First-principles data

Task: estimate the DFT-r2SCAN result for Ta-doped Σ9 (114)[1-10] symmetric tilt grain boundary of fcc Cu (substituting for Cu 3.6 Å from the boundary plane, one solute atom per 1.08 nm²) (remark: this method missed its lab check).
Answer: energy change on moving the solute from a substitutional site in bulk Cu to the segregation site -0.19 eV